Calculated properties

At the HSE06 (relaxed in HSE06) level, Cl on O's site in amorphous In-Ga-Zn oxide (In:Ga:Zn = 2:3:1) (remark: a learned potential made the glass; not checked against measurements; the sites that gave a value needn't be typical) shows a standard deviation over sites of the Fermi level, counted upwards from the conduction band minimum, at which the ion takes two electrons and parts into a neutral O vacancy and a distant ion (charge +1) of 0.44 eV.
According to GGA-PBEsol, the band of the bend of NH bonded to Al and Si (one mode per cell) at the reacting site after the step N-H* + SiMe3(NMe2) → N-SiMe3* + HNMe2 on AlN(10-10), with one NH2 on each top Al and one H on each top N (0.9 nm² cell) (remark: not checked against measurements; the product may have lower forms) has an out-of-plane IR intensity per cell of 37 km/mol.
At the GGA-PBEsol level, the band of the C-C stretch of CH3 bonded to C (the lower in wavenumber of 2 such; one mode per cell) at the reacting site after the step O-H* + Ru(EtCp)(dmpd) → O-Ru(dmpd)* + EtCpH (dmpd = 2,4-dimethylpentadienyl) on hydroxylated α-cristobalite SiO2(101) (single silanols, 4.9 OH/nm²) (1.6 nm² cell) (remark: such values missed their lab check in r2SCAN+rVV10; the product may have lower forms) shows a harmonic vibrational wavenumber ν̃ of 868 cm^-1.
At the PBEsol on HSE06 geometries level, an Ag_{Sn} center in rutile tin dioxide (space group P42/mnm) (charge 0, spin 1/2, about C2h symmetry, nucleus: O with 2 Sn at 2.02 Å and 1 Ag at 2.17 Å, 2.17 Å from the atom with the most spin, mean of 2 alike) shows a ¹⁷O hyperfine coupling (A_xx + A_yy + A_zz)/3 of -58.9 MHz, an anisotropic part b of the ¹⁷O hyperfine interaction (A∥ = a_iso + 2b) of -34.1 MHz, an oxygen-17 quadrupole coupling constant (QCC) of 7.65 MHz and a N↑ − N↓ in the atom's Voronoi cell of 0.220 electrons.
At the RPBE//rev-vdW-DF2 level, SiClF3* dissociation to SiF3* + Cl* over Si-terminated HfSi(210) (lattice constants b < c < a) (remark: not checked against measurements) shows a reaction energy with each species adsorbed separately of -1.13 eV.
At the rev-vdW-DF2 level, an ordered monolayer of the phosphonic acid C7H9O3P (R-PO(OH)2 → RPO3H* + H*, R = benzyl, H* on a surface anion) on adsorbate-free monoclinic HfO2(001) surface (3.79 molecules per nm², 2 per cell) (remark: this kind of calculation missed its lab check; such changes were mostly too negative; the surface may rebuild to a lower form; includes a rearrangement of the surface) shows a change in work function after coating, taken as the vacuum-level step with band bending neglected of -1.51 eV.
According to PBEsol on r2SCAN geometries, Na dissolved in dititanium nitride (space group P42/mnm) (rich limits set by the pure elements or spontaneous vacancies, ignoring other compounds) (remark: the same calculation in r2SCAN missed its lab check) has a Ti-rich equilibrium activation enthalpy of diffusion via V_Ti, with its most stable site as the zero of energy of 6.11 eV and an activation energy for Ti-vacancy-mediated diffusion at equilibrium under N-rich conditions, referenced to the most stable site of 3.90 eV.
At the r2SCAN on HSE06 geometries level, Ir on Zr's site in monoclinic ZrO2 (space group P21/c) (charge -2, spin 1/2, about C1 symmetry, nucleus: Zr with 7 O at 2.05 to 2.22 Å, 3.58 Å from the atom with the most spin) (remark: this charge is never the stable one) shows a N↑ − N↓ in the atom's Voronoi cell of 0.002 electrons.
At the r2SCAN meta-GGA level, an In atom (bonded to 5 O; 3.07 Å from the defect) (the higher in shift of 2 such) at interstitial H (charge -1; as H on metal; nearest metals Ga at 1.7 Å, Ga at 2.0 Å, In at 3.1 Å, In at 3.1 Å and In at 3.3 Å) in amorphous In-Ga oxide (In:Ga = 1:1) (remark: not checked against measurements; a learned potential made the glass; usually not the lowest form at this charge; without the cell's charged background, about 0.2 eV higher per unit of positive charge; with the core hole its sign may differ) shows an initial-state In 1s core-level binding energy shift relative to the In average in the defect-free film of 0.31 eV and a defect-induced initial-state shift in the In 1s binding energy of the same atom of 0.02 eV.
According to r2SCAN meta-GGA, N on P's site next to interstitial H in zinc-blende GaP (space group F-43m) (charge 0, C3v symmetry, atom: the defect's H, with 1 N as neighbours) has a largest wavenumber from the one-atom partial Hessian (rest of the lattice frozen) of 2748 cm^-1, a middle principal Einstein frequency of the atom with the rest of the lattice held fixed of 942 cm^-1 and a ν̃_E (softest axis, all other atoms fixed) of 941 cm^-1.
At the DD-RSH-CAM level, a Ga_{Sb} center in BiSbTe3 (space group P2/m) (an ordered alloy) (remark: a further charge may be stable; a charge may not be stable; this method missed its lab check) shows a highest thermodynamically stable charge state of 0.00 e.
According to r2SCAN+rVV10, the band of the antisymmetric deformation of CH3 bonded to Si (2 modes per cell) at the reacting site before the step F* + SiMe3* → SiMe3F (earlier: SiMe3F dissociates at its bond to F) on clean Mo(110) (1.1 nm² cell) (remark: such values missed their lab check in r2SCAN+rVV10) has a lower end of the band's harmonic frequency range of 1427 cm^-1 and a max. harmonic freq. in the band of 1441 cm^-1.
According to rev-vdW-DF2, the elementary step CH2CH(CH)O* + O* → CHCH(CH)O* + OH* on Ir(100) (remark: not checked against measurements) has a reaction energy with each species adsorbed separately of -0.07 eV.
According to PBEsol at r2SCAN's lattice, the C_{Al}–C_{O} complex in sapphire (alumina) (charge 0, C1 symmetry, local vibrational mode: the 3rd highest of 3) (remark: its lab check passed, but had no case like this) has an ω_harm of 958 cm^-1.
At the PBEsol ΔSCF on HSE06 geometries level, a Hf atom (bonded to 6 O at 2.04 to 2.17 Å; 2.2 Å from the defect's centre; 6.2 Å into the monoclinic HfO2 from the other interface) at an O vacancy (charge +1; spin moment 1 μB; 5.9 Å into the monoclinic HfO2 from the interface) in a stack of monoclinic HfO2(001)/amorphous SiO2 stack (remark: atoms' shifts narrowly missed their lab check; one small model of the interface; the frozen core made Hf's shifts 21% too large in test molecules) shows a Hf 4f core-level shift in the initial-state approximation, referenced to the average over interior sites of defect-free m-HfO2 of 0.34 eV.
According to RPBE + harmonic transition-state theory on rescaled rev-vdW-DF2 geometries and vibrations, near-surface outward diffusion of atomic O in the Sc-terminated ScSi(010) slab (axes c < a < b, 1.7 O atoms/nm², from its most stable site 2.15 to 4.3 Å deep to that up to 2.15 Å deep) (remark: not checked against measurements; run without spin, though it may be magnetic) has a base-10 logarithm of the rate constant in s⁻¹ at 200 °C of 1.8, a base-10 logarithm of the rate constant in s⁻¹ at 300 °C of 3.7 and a base-10 logarithm of the rate constant in s⁻¹ at 400 °C of 5.1.
According to ωB97M-V/C-PCM//B3LYP-D4, hydrolysis of the Si–O bond in the SiO2 cluster model Si(OSiH3)F2-OSiH3 by H2O in aqueous solution (2 further explicit waters, in pure water, associative path) (remark: this method missed its lab check; the change with temperature is unreliable) has a base-10 logarithm of the per-bond Eyring rate (s⁻¹) in neat water at 80 °C of 1.7 and a base-10 logarithm of the per-bond Eyring rate (s⁻¹) in neat water at 160 °C of 1.9.
According to r2SCAN+rVV10, a free-standing rutile (P42/mnm) TiO2(001) slab with 10 cation layers (2×2 cell, with 4 HF taken up on each face per 84 Å² cell) (remark: not checked against measurements; sensitive to the arrangement of H) has an abs(E_vac(top face) − E_vac(bottom face)) of 0.01 eV and an ionization potential change ΔI compared with the bare slab (bulk valence band top to vacuum level, both faces averaged) of 1.56 eV.
According to DFT-LDA, NaCl-type CaO with 2 Ba substituted for Ca per 16 formula units (one quasi-random cell, stress-free, space group Fmmm, pseudocubic axes a ≤ b ≤ c, single domain at 0 K and fixed strain) (remark: the same calculation in r2SCAN+rVV10 missed its lab check) has a minimum principal static relative permittivity of 21.0, an intermediate principal component of the diagonalized static dielectric tensor of 25.4 and a max. principal static k-value of 28.5.
At the r2SCAN meta-GGA level, a Zn atom (bonded to 4 O; 2.37 Å from the defect) at interstitial H (charge -1; as a hydroxyl; nearest metals Ga at 2.3 Å, Zn at 2.4 Å, Zn at 2.5 Å, Zn at 2.6 Å and In at 2.6 Å) in amorphous InGaZnO4 cooled from the melt at 3 K/ps (remark: such values missed their lab check; a learned potential made the glass; it may ionize in a larger cell; metals trap two of the electrons, and in HSE06 such forms are almost never as stable as charge +1) shows a ⁶⁷Zn NQCC (C_Q) of -11.3 MHz and an asymmetry parameter η of the electric field gradient tensor of 0.64.
According to PBE0-D3(BJ) on r2SCAN+rVV10 geometries, the reaction As-As + HCl → As-Cl + H-As of one molecule with one As-As bond in As2Se3 in the amorphous state (at one 2.55 Å bond picked for a low transition state, with the attacked As bonded to 2 Se and 1 As, and the leaving As to 1 Se and 2 As at angles of 85° and 101° to the bond) (remark: barely checked against measurements; a learned potential made the glass; probably about 0.2 eV too low, to judge by coupled cluster on molecules; the highest of 2 saddles; a higher saddle may lie on the way) has an energy of the transition state with respect to the separated reactants (free molecule and glass) of 0.56 eV and an energy barrier relative to the most stable pre-reaction complex at the bond of 1.11 eV.
According to GGA-PBEsol, indium arsenide (space group F-43m) (in shear on (110) along [1-10], other stresses relaxed) has a shear stress based on instantaneous area at a shear strain γ of 1.4% of 0.24 GPa, a shear stress based on instantaneous area at a shear strain γ of 3.5% of 0.60 GPa, a shear stress based on instantaneous area at a shear strain γ of 7% of 1.19 GPa, a shear stress based on instantaneous area at a shear strain γ of 10.5% of 1.72 GPa, a shear stress based on instantaneous area at a shear strain γ of 14% of 2.21 GPa and a shear stress based on instantaneous area at a shear strain γ of 17.5% of 2.63 GPa.
At the LAK on r2SCAN geometries level, a Zn atom (bonded to 4 O; 3.42 Å from the defect) (the higher in coupling of 2 such) at an O vacancy holding one H (charge -1; as H on metal; the missing O was bonded to 4 Zn; nearest metals Zn at 1.8 Å, Zn at 1.8 Å, Zn at 2.0 Å, Zn at 2.1 Å and Zn at 2.9 Å) in amorphous In-Zn oxide (In:Zn = 1:2) (remark: such values missed their lab check; a learned potential made the glass; it may ionize in a larger cell; metals trap two of the electrons, and in HSE06 such forms are almost never as stable as charge +1) shows a ⁶⁷Zn NQCC (C_Q) of 19.1 MHz.
At the r2SCAN-D4//ωB97X-D3(BJ) level, the gas-phase dissociative electron attachment e⁻ + CoCp(CO)(thf) → CoCp(thf)⁻ (as loosely held pieces) + CO (thf: tetrahydrofuran) (remark: not checked against measurements; a ground state's spin is unsure) shows a minimum energy thermochemically required for the reaction at 0 K of 1.99 eV.
At the DD-RSH-CAM level, vanadium incorporated on the Sn sublattice in tetragonal tin monoxide shows a nearest-neighbour V–O distance, charge state +1 of 1.93 Å and a V dopant offset from the lattice site at q = +1 of 0.46 Å.
At the r2SCAN+rVV10 level, an isolated F adatom on 2% biaxially compressed free-standing monolayer 2H-WS2 (remark: such values missed their lab check) shows a (+1/0) CTL above the VBM of 0.25 eV, a (+1/0) CTL below the CBM of 1.85 eV, an absolute (+1/0) transition level (vacuum level = 0) of -5.61 eV, a (0/-1) CTL above the VBM of 0.97 eV, a (0/-1) CTL below the CBM of 1.13 eV and an absolute (0/-1) transition level (vacuum level = 0) of -4.89 eV.
According to r2SCAN meta-GGA, an In atom (bonded to 5 O at 2.06 to 2.27 Å) in amorphous indium gallium zinc oxide with an atomic ratio of In:Ga:Zn = 3:2:1 (defect-free, quenched sample 8) (remark: such values missed their lab check, which had only other elements; a learned potential made the glass) has a quadrupole coupling constant C_Q of ¹¹⁵In of 378 MHz and an asymmetry parameter η of the electric field gradient tensor of 0.54.
At the LC-ωPBE-D3(BJ)/SMD//B3LYP-D4 level, wet-chemical Si-Ge bond oxidation in SiGe (Si(OH)3-GeH3 cluster) by aqueous H2O2 containing NH3 (3 further explicit waters, etchant at 1 mol/L, its parts already together, multistep oxidation) (remark: this method missed its lab check) shows a relative Gibbs energy of the pre-reactive complex (25 °C, separated reactants as zero) of 17.9 kJ mol⁻¹, a Gibbs free energy of the first transition state (Si-O bond formation) relative to the separated reactants at 25 °C of 55.1 kJ mol⁻¹, a Gibbs free energy of the intermediate (adduct) relative to the separated reactants at 25 °C of 42.9 kJ mol⁻¹, a Gibbs free energy of TS2 (Ge–O bond formation, Si–Ge and O–O bond cleavage, H transfer) relative to the separated reactants at 25 °C of 81.0 kJ mol⁻¹ and a G(product complex) − G(separated reactants) at 25 °C of -440.5 kJ mol⁻¹.
At the r2SCAN meta-GGA level, N on O's site in amorphous Ga-Zn oxide (Ga:Zn = 1:1) (at an O site originally bonded to Ga at 1.85 Å, Ga at 1.86 Å, Ga at 1.87 Å) (remark: a learned potential made the glass; not checked against measurements, and a related check on crystals missed; a single hole may be bound too weakly; one site in one model) shows a (+1/0) CTL below the CBM of 1.32 eV, a (0/-1) CTL below the CBM of 0.91 eV, a (+1/0) CTL above the VBM of 0.57 eV and a (0/-1) CTL above the VBM of 0.98 eV.
At the HSE06 (relaxed in HSE06) level, interstitial Cl in non-crystalline Ga2O3 (at a site where it rests at charge -1 as a chloride ion, with Cl bonded to Ga at 2.37 Å, Ga at 2.46 Å, Fermi level at the conduction band minimum, against ½Cl2) (remark: a learned potential made the glass; not checked against measurements; one site in one model; includes a lasting rearrangement of the glass) shows a defect formation energy E^f[X^q] for q = -1 of -1.39 eV.
At the binary-encounter-Bethe (BEB) theory on G0W0 levels//ωB97X-D3(BJ) level, gaseous SnF3(NH2) (name: amidotrifluorotin) (remark: not checked against measurements) shows a total electron-impact ionization cross section Q_ion(100 eV) of 8.97 Å², a total electron-impact ionization cross section Q_ion(200 eV) of 7.89 Å², a total electron-impact ionization cross section Q_ion(500 eV) of 5.04 Å² and a total electron-impact ionization cross section Q_ion(1000 eV) of 3.16 Å².
According to HSE06 hybrid DFT, the oxygen-vacancy–hydrogen complex near the interface of Al2O3-capped GaN(0001) (2.7 Å into the amorphous Al2O3 from interface 1, the Ga face, (0001), of GaN against Al2O3) (remark: one site in one model) has a total spin magnetic moment (q = -1) of 0.00 μB, a closest-neighbor bond length of the H atom, to Al, charge state -1 of 1.673 Å and an atomic charge of H in the intrinsic atomic orbital basis, charge state -1 of -0.27 e.